First-principles data

## Al3RuTaTi (Amm2)
r2SCAN results
density: 7.418 g/cm³
mean distance to the nearest neighbour: 2.708 Å
lattice constant a: 4.040 Å
lattice constant b: 3.902 Å
lattice constant c: 11.67 Å
mean distance from the Ru site to its 12 nearest neighbours: 2.764 Å

## Mo3NiTa2 (R-3m)
r2SCAN results
remark: doubtful: two programs disagree under PBEsol
density: 12.40 g/cm³